BaCa in Pm-3m, no. 221 was studied in WC, where its atomic volume equals 47.1 Å³ per atom. Ga2AlPAs2 in C2, no. 5 was studied in MACE-MPA-0 (machine-learned potential), where its atomic volume equals 22.6 Å³ per atom.